Computed values

| formula | space group | case | method | remark | result | observed |
|---|---|---|---|---|---|---|
| SiSe2 | Fdd2, #43 | - | HSE06@PBE | - | calculated band gap Eg 3.36 eV | SiSe2 (phase not stated): band gap = 2.4 eV |
| W3MoGeSi7 | Cm, #8 | neutral Mo antisite on the W site (site 1 of 3), supercell of 36 atoms | DFT (PBEsol) | - | average DOS within approximately ±0.4 eV of the Fermi level 0.139 states/eV per atom | - |
| NaIn(110) slab | Pm-3m, #221 | 10.7 Å slab | DFT (PBE) | - | work function 2.78 eV | - |
| Hf2ZrTiN4 | P2/m, #10 | Nb on the Ti site, on 1 of 4 sublattice sites | DFT (PBE) | - | average DOS within approximately ±0.4 eV of the Fermi level 0.383 states/eV per atom | - |
| GaAl2P3(11-20) slab | P3m1, #156 | 3.9 Å slab | DFT (PBE) | - | γ_surf 0.66 J m-2 | - |
| VOCl | Pmmn, #59 | two-dimensional structure, layer count 1 | rev-vdW-DF2 | - | heat of formation -1.94 eV/atom | - |
| MnGa2Se4 | I-42m | neutral Ga-on-Mn antisite, 28-atom cell, from the pure elements | PET-OMat-S (machine-learned potential) | - | E_form -0.06 eV | - |
| HfSnPtSe6 | P3m1, #156 | neutral Sn vacancy, supercell of 36 atoms | hybrid DFT (HSE06) | doubtful: the moment doesn't fit the electron count, so bands are partly filled on this k-mesh | calculated HOMO-LUMO gap 0.000 eV; total spin magnetic moment of the cell 3.5 μ_B; largest on-site spin moment 0.379 μ_B | - |
| PdCo2(10-10) slab | P63/mmc, #194 | 7.2 Å slab | DFT (PBE) | - | net magnetic moment μ 1.40 Bohr magnetons per atom | - |
| AlCu | - | film with its surfaces parallel to the (10-10) planes, ≈7-Å-thick layer, film plane {211} in the underlying cubic frame, outermost Cu exchanged for Ru | DFT (PBE) | - | average DOS within approximately ±0.2 eV of the Fermi level 0.442 states/eV per atom | - |
| SnO | Pmn21 | - | DFT (LDA) | doubtful: it relaxed to a cell whose proportions differ from the given one's by over 8% | calculated band gap Eg 1.16 eV | SnO (P4/nmm): band gap = 0.7 eV |
| zinc-blende BP | F-43m | (110) surface, 6.4 Å film | DFT (PBE) | - | IP 5.77 eV | - |
| Mg3B2O6 | Pnnm, #58 | neutral Mg vacancy (site 1 of 2), supercell of 44 atoms | DFT (PBEsol) | - | total spin magnetic moment of the cell 2 μ_B; largest on-site spin moment 0.206 μ_B | - |
| Hf3S5Se | - | As on the S site (site 1 of 2) in a sheet, 5% As substitution | DFT (PBEsol) | - | work function 6.06 eV | - |
| SnGeO4 | P2/c | (001) surface, 10.1 Å film | DFT (PBE) | - | mean nearest-neighbor separation 1.909 Å; film thickness (nucleus to nucleus) 9.564 Å; shortest interatomic distance 1.800 Å | - |
| Cd4STe3 | Pmm2, #25 | - | PBE0 | - | calculated band gap Eg 2.13 eV | - |
| WAlN2(11-20) slab | P3m1, #156 | 4.5 Å slab | DFT (r2SCAN) | - | average DOS within approximately ±0.2 eV of the Fermi level 0.225 states/eV per atom | - |
| PbCdSeTe(11-20) slab | R3m, #160 | 6.5 Å slab | HSE06@PBE | - | calculated Eg^dir 2.406 eV | - |
| Al2PAs | R3m, #160 | - | PBE+D3 | doubtful: it includes the strain energy of another functional's geometry | heat of formation -0.57 eV/atom | - |
| CdZnSe2 | R3m | (11-20) surface, 12.6 Å film | DFT (PBE) | - | CBM depth below vacuum 4.37 eV | - |
| CoNiAl5(010) slab | Cm, #8 | 4.2 Å slab | DFT (PBE) | - | work function 4.15 eV | - |
| S | P3221, #154 | Se substitutional, on 1 of 27 sublattice sites | DFT (PBE) | - | c 4.442 Å; mean dopant-site bond length (CN = 2) 2.233 Å | - |
| Ga2S3 | Imm2, #44 | - | DFT (LDA) | - | length of lattice vector a 3.627 Å; cell parameter along the b axis 10.91 Å; c 5.202 Å; crystallographic density Dx 3.801 g/cm3; mean nearest-neighbor separation 2.251 Å; shortest interatomic distance 2.212 Å | Ga2S3 (hexagonal): density = 3.7 g/cm³ |
| NaLiS2(010) slab | C2/m, #12 | 11.4 Å slab | HSE06@PBE | - | IP 5.44 eV | - |
| Ga2AlAsSb2(11-20) slab | P3m1, #156 | 8.5 Å slab | DFT (LDA) | doubtful: it includes the strain energy of another functional's geometry | γ_surf 0.65 J m-2 | - |
| TiSe | P63/mmc | (10-10) surface, 11.6 Å film | DFT (LDA) | doubtful: it includes the strain energy of another functional's geometry | γ_surf 1.20 J m-2 | - |
| LiBiCl2Br2 | Cmmm, #65 | two-dimensional structure, layer count 1 | MACE-MPA-0+D3(BJ) (machine-learned potential) | - | energy of cleavage 0.21 J m-2 | - |
| Cd2HgZnTe4 | I-4, #82 | Bi on the Hg site, on 1 of 4 sublattice sites | DFT (PBE) | - | length of lattice vector a 6.570 Å; c 13.15 Å; mean dopant-site bond length (CN = 4) 3.066 Å; volumetric strain based on volume per atom 2.628 % | - |
| α-MoB2(11-20) slab | P6/mmm, #191 | 4.5 Å slab | DFT (PBEsol) | - | γ_surf 2.63 J m-2 | - |
| Ca4SiGe | P4/mmm, #123 | As on the Ge site, on 1 of 4 sublattice sites | DFT (PBE) | doubtful | total spin magnetic moment of the cell 0.004 μ_B; largest on-site spin moment 0.000 μ_B | - |
| TaNbN2 | Imm2, #44 | - | SevenNet-0 (machine-learned potential) | - | heat of formation -0.99 eV/atom | - |
| NaBaP(10-10) slab | P-62m, #189 | 13.6 Å slab | DFT (PBEsol) | - | CBM depth below vacuum 1.80 eV | - |